{"compound": "amorphous Si/Sn/W-doped In2O3 (13 cation % Si, 6 cation % Sn and 5 cation % W)", "method": "r2SCAN", "remark": "a learned potential made the glass", "static relative permittivity": 13.7}
{"compound": "amorphous arsenic-antimony-tellurium-selenium (10 at.% As, 24 at.% Sb, 58 at.% Te and 8 at.% Se)", "method": "r²SCAN with HSE06's shift", "remark": "a learned potential made the glass", "refractive index at a wavelength of 1550 nm": 4.744}
{"compound": "amorphous La55Hf45 oxynitride with 44% N", "method": "r²SCAN+rVV10", "remark": "a learned potential made the glass", "mass density ρm [g/cm^3]": 7.487, "Young's modulus of elasticity [GPa]": 93.9, "cation coordination number (mean)": 5.72, "bond length averaged over all bonds [Å]": 2.335, "formation energy per atom [eV atom⁻¹]": -2.76}
{"compound": "amorphous Ge50Ga15Te27Se8", "method": "r²SCAN with HSE06's shift", "remark": "a learned potential made the glass; this method failed a lab check: Tauc gap, between like materials", "calculated E_Tauc [eV]": 0.530}
{"compound": "a-(Al0.88Y0.12)2O3", "method": "r2SCAN", "remark": "a learned potential made the glass", "static relative permittivity": 9.42}
{"compound": "a-La-Zr-Si-O (cation ratio La:Zr:Si = 54:39:7)", "method": "r²SCAN with HSE06's shift", "remark": "a learned potential made the glass", "calculated E_Tauc [eV]": 5.31, "refractive index at a wavelength of 633 nm": 2.057}
{"compound": "amorphous As35Ge24Se41", "method": "r²SCAN+rVV10", "remark": "a learned potential made the glass", "mass density ρm [g/cm^3]": 4.515, "Young's modulus of elasticity [GPa]": 24.5, "mean coordination": 2.83, "bond length averaged over all bonds [Å]": 2.439, "formation energy per atom [eV atom⁻¹]": -0.0591}
{"compound": "amorphous cobalt-tantalum-tungsten alloy (77 at.% Co, 17 at.% Ta and 6 at.% W)", "method": "r2SCAN", "remark": "a learned potential made the glass", "mass density ρm [g/cm^3]": 11.76, "mean coordination": 12.6, "bond length averaged over all bonds [Å]": 2.597, "formation energy per atom [eV atom⁻¹]": 0.0987}
{"compound": "amorphous iron-cobalt-boron alloy (60 at.% Fe, 12 at.% Co and 28 at.% B)", "method": "r2SCAN", "remark": "a learned potential made the glass", "mass density ρm [g/cm^3]": 7.355, "mean coordination": 12.1, "bond length averaged over all bonds [Å]": 2.416, "formation energy per atom [eV atom⁻¹]": -0.0244}
{"compound": "amorphous iron-silicon-boron (56 at.% Fe, 14 at.% Si and 30 at.% B)", "method": "r2SCAN", "remark": "a learned potential made the glass", "mass density ρm [g/cm^3]": 6.517, "mean coordination": 11.4, "bond length averaged over all bonds [Å]": 2.388, "formation energy per atom [eV atom⁻¹]": -0.0310}
{"compound": "a-Hf-Al-La-O (cation ratio Hf:Al:La = 61:31:8)", "method": "r2SCAN", "remark": "a learned potential made the glass", "static relative permittivity": 17.1}
{"compound": "a-Hf20.9Zr7.9Si5.5O59.8N5.9", "method": "r²SCAN+rVV10", "remark": "a learned potential made the glass", "mass density ρm [g/cm^3]": 7.553, "Young's modulus of elasticity [GPa]": 141, "cation coordination number (mean)": 5.91, "bond length averaged over all bonds [Å]": 2.074, "formation energy per atom [eV atom⁻¹]": -3.38}